| Crystal | Symmetry | Case | Theory | Remark | Result |
|---|---|---|---|---|---|
| silicon (Si) | Fd$\bar{3}$m, cubic | tin on the silicon site at the undissociated screw dislocation, Burgers vector 1/2⟨110⟩, line along ⟨110⟩, core structure: glide set, reconstructed with a double period, one defect per 15.4 Å of line | HSE06 on r2SCAN geometries | the same calculation in r2SCAN missed its lab check | binding energy to the dislocation in charge state 0 (positive = attractive) 0.30 eV |
| carbon (C) | Fd$\bar{3}$m, cubic | boron impurity on a carbon site at a pure-edge Lomer dislocation, Burgers vector 1/2⟨110⟩, line along ⟨110⟩, glide plane (001), core structure: 5/7 ring, one defect per 10.1 Å of line | r2SCAN | this method missed its lab check in Si; the crystal between the cell's cores is strongly sheared | binding energy to the dislocation in charge state -1 (positive = attractive) 1.56 eV |
| silicon carbide (SiC) | P6$_{3}$mc, hexagonal | substitutional V on the Si site at the C core of the basal 90° Shockley partial dislocation, 4H polytype, Burgers vector 1/3⟨1-100⟩, line along ⟨11-20⟩, glide plane (0001), core structure: glide set, with the double-period reconstruction, one defect per 12.3 Å of line | r2SCAN | this method missed its lab check in Si | binding energy to the dislocation in charge state 0 (positive = attractive) 0.91 eV; binding energy to the dislocation in charge state +1 (positive = attractive) 0.58 eV; binding energy to the dislocation in charge state -1 (positive = attractive) 1.04 eV |
| GaAs | F-43m | O on As's site at the Ga core of the 90° Shockley partial, Burgers vector 1/6⟨112⟩, line along ⟨110⟩, glide plane (111), core structure: glide set, with the double-period reconstruction, one defect per 16.0 Å of line | HSE06 on r2SCAN geometries | the same calculation in r2SCAN missed its lab check in Si; includes the potential of a charged line, which depends on the cell | binding energy to the dislocation in charge state +1 (positive = attractive) 1.23 eV; binding energy to the dislocation in charge state -1 (positive = attractive) 1.09 eV |
| Cu | Fm-3m | Ru on Cu's site at the 1/2⟨110⟩ 60° dislocation, Burgers vector 1/2⟨110⟩, line along ⟨110⟩, glide plane (111), one defect per 7.6 Å of line | r2SCAN on PBEsol geometries | this method missed its lab check | E$_{b}$ to the dislocation, positive if attractive 0.07 eV |
| Mo | Im-3m | S on Mo's site at the 1/2⟨111⟩ edge dislocation, Burgers vector 1/2⟨111⟩, line along ⟨112⟩, glide plane (110), one defect per 7.7 Å of line | RPBE on PBEsol geometries | the same calculation in r2SCAN missed its lab check in other metals | E$_{b}$ to the dislocation, positive if attractive 1.83 eV |
| Ge | Fd-3m | Al on Ge's site at the 90° Shockley partial, Burgers vector 1/6⟨112⟩, line along ⟨110⟩, glide plane (111), core structure: glide set, with the double-period reconstruction, one defect per 16.1 Å of line | HSE06 on r2SCAN geometries | the same calculation in r2SCAN missed its lab check in Si; an electronic state is unsure | binding energy to the dislocation in charge state -1 (positive = attractive) 0.34 eV |
| tungsten (W) | Im$\bar{3}$m, cubic | W-site Bi impurity at the edge dislocation (b = 1/2⟨111⟩), slip vector 1/2⟨111⟩ on (110), line sense along ⟨112⟩, one defect per 7.7 Å of dislocation length | r2SCAN on PBEsol geometries | this method missed its lab check | E$_{b}$ to the dislocation, positive if attractive 2.65 eV |
| indium phosphide (InP) | F$\bar{4}$3m, cubic | substitutional Si on the In site at the P-core 90° Shockley partial, Burgers vector 1/6⟨112⟩, line along ⟨110⟩, glide plane (111), core structure: glide set, with the double-period reconstruction, one defect per 16.7 Å of line | dielectric-dependent r2SCAN hybrid on r2SCAN geometries | the same calculation in r2SCAN missed its lab check in Si; includes the potential of a charged line, which depends on the cell | binding energy to the dislocation in charge state +1 (positive = attractive) 0.27 eV |
| gallium nitride (GaN) | P6$_{3}$mc, hexagonal | magnesium interstitial at an a-type edge dislocation threading along [0001], Burgers vector 1/3⟨11-20⟩, line along [0001], glide plane (1-100), core structure: 5/7 ring, one defect per 10.4 Å of line | dielectric-dependent r2SCAN hybrid on r2SCAN geometries | the same calculation in r2SCAN missed its lab check in Si; the core shifts or is rebuilt, so it depends on the defects' spacing | binding energy of the defect to the dislocation, positive for attraction, Fermi level 51% of the way from VBM to CBM, charge state 0 at the core vs +2 in the bulk 4.47 eV |
| cobalt (Co) | P6$_{3}$/mmc, hexagonal | Ru_Co at the prismatic ⟨a⟩ edge dislocation, Burgers vector b = 1/3⟨11-20⟩, dislocation line ∥ [0001], glide plane (1$\bar{1}$00), defect spacing along the line 8.2 Å | RPBE | the same calculation in r2SCAN missed its lab check in other metals | E$_{b}$ to the dislocation, positive if attractive 0.47 eV |
| rhodium metal (Rh) | Fm$\bar{3}$m, cubic | Ru solute substituting for Rh at the 60° dislocation with Burgers vector 1/2⟨110⟩, slip vector 1/2⟨110⟩ on (111), line sense along ⟨110⟩, one defect per 8.0 Å of dislocation length | RPBE on PBEsol geometries | the same calculation in r2SCAN missed its lab check in other metals; only the best place tried, as it's hardly bound or is repelled | E$_{b}$ to the dislocation, positive if attractive 0.02 eV |